Within r2SCAN, CuZnAl [#44] is found to have an abs. cross section per particle volume (small sphere in water, 400–700 nm) of 9.3 μm²/μm³ and an abs. cross section per particle volume (small sphere in water, 700–1350 nm) of 2.3 μm²/μm³.
MnP<sub>4</sub>O<sub>12</sub> [#15] was studied in r2SCAN+U, where its hole mass parallel to the c-axis equals 2.6 m_e.
Y3SnC [Pm-3m] was studied in r2SCAN, where its abs. cross section per particle volume (small sphere in water, 400–700 nm) equals 15 μm²/μm³ and its abs. cross section per particle volume (small sphere in water, 700–1350 nm) equals 4.7 μm²/μm³.
Ba<sub>4</sub>Gd<sub>2</sub>Cd<sub>3</sub>S<sub>10</sub> [#36] was studied in r2SCAN+rVV10, where its normalized first moment of the occupied Cd 4d projected density of states about the VBM equals -7.76 eV, its 3p-projected electron count per S site in the occupied bands equals 5.2 and its normalized first moment of the occupied S 3p projected density of states about the VBM equals -1.60 eV.
Zn<sub>2</sub>Fe<sub>2</sub>OTe<sub>3</sub> [#115] was studied in r2SCAN, where its formation enthalpy equals -0.35 eV per atom.
Within r2SCAN, La<sub>3</sub>NiAl<sub>3</sub>Si<sub>2</sub> [#189] is found to have a magnitude of the Ni quadrupole coupling constant of 12.7 MHz, a position of the highest-frequency peak in the nickel NQR spectrum of 6.36 MHz, an EFG tensor eigenvalue V<sub>zz</sub> for Al of -1.52 ×10²¹ V/m², an Al-site field-gradient asymmetry parameter of 0.48, a magnitude of the Al quadrupole coupling constant of 5.39 MHz and a position of the highest-frequency peak in the aluminum NQR spectrum of 1.55 MHz.
Within r2SCAN, La<sub>6</sub>N<sub>3</sub>SeS<sub>2</sub> [#12] is found to have a computed bandgap energy of 0.00 eV.
Within r2SCAN, TbHg3 [P63/mmc] is found to have an average Bader volume of Tb of 17.6 Å^3 and an average Bader volume of Hg of 25.3 Å^3.
Os2OCl8 [C2/m] was studied in r2SCAN+rVV10 shifted to the HSE06 gap, where its static refractive index n(0) equals 2.43, its high-frequency dielectric constant ε<sub>∞</sub> equals 5.92, its n(589 nm) equals 3.13, its optical anisotropy Δn in the long-wavelength limit equals 0.319, its Δn at 589 nm equals 1.071 and its threshold energy for direct absorption of 1 per micrometer equals 1.82 eV.
Within r2SCAN, Ba<sub>2</sub>PdSi [#38] is found to have an interband contribution to ε<sub>2</sub> at 3 eV of 12 and an interband contribution to ε<sub>2</sub> at 5 eV of 4.9.
Within r2SCAN + SOC, Y<sub>11</sub>Ta<sub>5</sub>O<sub>28</sub> [#6] is found to have an energy separation of the spin-split valence bands of 0.00 meV, a spin-orbit-induced spin splitting in the conduction band of 15 meV and a conduction band spin splitting parameter α<sub>c</sub> of 0.21 eV Å.
The 237Np Mössbauer spectrum of Cs2YNpSe4 [P2/m] was studied in r2SCAN+rVV10, where its isomer shift (IS) at the Np site relative to NpAl<sub>2</sub> equals 24 mm/s.
Within r2SCAN, Sr<sub>2</sub>Mg<sub>3</sub>Au<sub>6</sub> [#167] is found to have an abs. cross section per particle volume (small sphere in water, 400–700 nm) of 24 μm²/μm³ and an abs. cross section per particle volume (small sphere in water, 700–1350 nm) of 5.4 μm²/μm³.
Within r2SCAN shifted to the HSE06 gap, DyCu₃S₃ [R3̄] is found to have a static refractive index n(0) of 2.83, a high-frequency dielectric constant ε<sub>∞</sub> of 7.99, a n(589 nm) of 3.14, an optical anisotropy Δn in the long-wavelength limit of 0.131, a Δn at 589 nm of 0.221 and a threshold energy for direct absorption of 1 per micrometer of 2.69 eV.
Within r2SCAN, Cr<sub>3</sub>Ni<sub>3</sub>Rh<sub>2</sub> [#71] is found to have a bulk modulus K of 181 GPa.
Within r2SCAN+rVV10, Rb<sub>3</sub>U<sub>3</sub>TiS<sub>8</sub> [#166] is found to have a computed width of the forbidden gap in the insulating spin sub-band of 2.85 eV.
Mg<sub>4</sub>NiPt<sub>3</sub> [#139] was studied in r2SCAN, where its width of the hyperbolic region equals 0.00 eV and its average imaginary part of the interband relative permittivity (800–2500 nm) equals 27.
Within r2SCAN, ScCoC [#131] is found to have a bulk modulus K of 152 GPa.
Within r2SCAN+rVV10, Ba<sub>5</sub>InSe<sub>6</sub> [#12] is found to have an average Bader volume of Ba of 28.2 Å^3, an average Bader volume of In of 25.4 Å^3 and an average Bader volume of Se of 41.2 Å^3.
Within r2SCAN, YCo2Al [Pmma] is found to have a lightness (L*) of 78, a redness (a*) of 3, a CIELAB b* of -2 and a C* (CIELAB color) of 4.
Within r2SCAN, TiNiPt<sub>2</sub> [#139] is found to have an interband contribution to ε<sub>2</sub> at 0.5 eV of 52, an interband contribution to ε<sub>2</sub> at 0.75 eV of 36, an interband contribution to ε<sub>2</sub> at 1 eV of 31, an interband contribution to ε<sub>2</sub> at 1.25 eV of 27, an interband contribution to ε<sub>2</sub> at 1.5 eV of 24 and an interband contribution to ε<sub>2</sub> at 2 eV of 33.
TiV<sub>2</sub>Al<sub>4</sub> [#139] was studied in r2SCAN, where its product of resistivity and electron mean free path along the least favourable axis equals 35.7 ×10⁻¹⁶ Ω m².
Within r2SCAN+U, K<sub>6</sub>Cu<sub>2</sub>O<sub>5</sub> [#12] is found to have a 3p-projected electron count per K site in the occupied bands of 5.9, a normalized first moment of the occupied K 3p projected density of states about the VBM of -13.54 eV, a 3d-projected electron count per Cu site in the occupied bands of 9.2, a normalized first moment of the occupied Cu 3d projected density of states about the VBM of -3.72 eV, a 2p-projected electron count per O site in the occupied bands of 5.3 and a normalized first moment of the occupied O 2p projected density of states about the VBM of -1.76 eV.
CrPaGe<sub>2</sub>O<sub>8</sub> [#119] was studied in r2SCAN+U, where its separation of the two highest valence bands in the VBM spin channel equals 0.00 eV.